First-principles data

We ran PBEsol on r2SCAN geometries on amorphous MoN with one added Au atom (relaxed from the largest voids, mean over sites) (remark: the same calculation in r2SCAN missed its lab check; a learned potential made the glass; other atoms move most in some hops; single hops understate the barrier to diffusion) and found that its migration barrier of the lowest-energy single hop, relative to its starting site is 1.91 eV and its solution energy at the saddle point of the lowest-barrier hop, relative to bulk Au is 3.38 eV.

We ran RPBE on r2SCAN geometries on amorphous TaC with one added Zr atom (relaxed from the largest voids, mean over sites) (remark: the same calculation in r2SCAN missed its lab check; a learned potential made the glass; the glass settled further at some sites; single hops understate the barrier to diffusion) and found that its migration barrier of the lowest-energy single hop, relative to its starting site is 2.46 eV.

When amorphous Pd80Si20 with one added Nb atom (relaxed from the largest voids, mean over sites) is calculated with r2SCAN meta-GGA (remark: this method missed its lab check; a learned potential made the glass; other atoms move most in some hops; single hops understate the barrier to diffusion), the migration barrier of the lowest-energy single hop, relative to its starting site is 0.95 eV.

We ran PBEsol on r2SCAN geometries on an extra Hf atom in amorphous Ta4N (relaxed from the largest voids, mean over sites) (remark: the same calculation in r2SCAN missed its lab check; a learned potential made the glass; single hops understate the barrier to diffusion) and found that its migration barrier of the lowest-energy single hop, relative to its starting site is 2.56 eV and its solution energy at the saddle point of the lowest-barrier hop, relative to bulk Hf is 2.54 eV.

When amorphous TaB2 with one added Zr atom (relaxed from the largest voids, mean over sites) is calculated with RPBE on r2SCAN geometries (remark: the same calculation in r2SCAN missed its lab check; a learned potential made the glass; single hops understate the barrier to diffusion), the migration barrier of the lowest-energy single hop, relative to its starting site is 2.89 eV and the solution energy at the saddle point of the lowest-barrier hop, relative to bulk Zr is 2.45 eV.

We ran PBEsol on r2SCAN geometries on an extra Zn atom in amorphous W4N (relaxed from the largest voids, mean over sites) (remark: the same calculation in r2SCAN missed its lab check; a learned potential made the glass; single hops understate the barrier to diffusion) and found that its migration barrier of the lowest-energy single hop, relative to its starting site is 1.94 eV and its solution energy at the saddle point of the lowest-barrier hop, relative to bulk Zn is 2.72 eV.

When an extra Ag atom in amorphous Zr41Si11N48 (relaxed from the largest voids, mean over sites) is calculated with r2SCAN meta-GGA (remark: this method missed its lab check; a learned potential made the glass; single hops understate the barrier to diffusion), the migration barrier of the lowest-energy single hop, relative to its starting site is 0.93 eV and the solution energy at the saddle point of the lowest-barrier hop, relative to bulk Ag is 2.11 eV.

When amorphous Ti47N33O20 with one added Au atom (relaxed from the largest voids, mean over sites) is calculated with RPBE on r2SCAN geometries (remark: the same calculation in r2SCAN missed its lab check; a learned potential made the glass; other atoms move most in some hops; single hops understate the barrier to diffusion), the migration barrier of the lowest-energy single hop, relative to its starting site is 1.47 eV and the solution energy at the saddle point of the lowest-barrier hop, relative to bulk Au is 3.25 eV.